First-principles data

| crystal | space group | method | remark | result |
|---|---|---|---|---|
| Ce2CdO2Se2 | P42/nmc | r2SCAN+U | without LO-TO splitting | ω_max(Γ) 532 cm⁻¹ |
| hexagonal ZnMoN2 | P63mc | r2SCAN + SOC | The undoped crystal's own electrons and holes change the coefficient by 10 μV/K or more up to 10¹⁹ per cm³ at 300 K, up to 10²⁰ at 600 K and up to 10²⁰ at 900 K, and the second set's often at heavier doping and lower temperature too. Those values, of which some even have their sign reversed, hang on the gap, and on giving electrons and holes the same relaxation time. r2SCAN usually makes a gap too narrow. HSE06 gives these bands a gap of 0.53 eV | intrinsic Seebeck coefficient at 300 K -94 uV/K; intrinsic Seebeck coefficient at 600 K -97 uV/K; intrinsic Seebeck coefficient at 900 K -92 uV/K |